Calculated properties

1. monoclinic HfO2 in P21/c, no. 14, H–F complex (H_i–F_O), O site with 3 Hf ligands, mean bond length 2.08 Å, net spin moment 1 μB when the charge is -1 and 0 μB when it is -2, metastable geometry at charge -2: HSE06 (remark: one charge is never the lowest (negative U); one charge would lose its carrier to a band; such energies were too low in their lab check) vertical electron photoionization energy of the defect in charge state -2 0.80 eV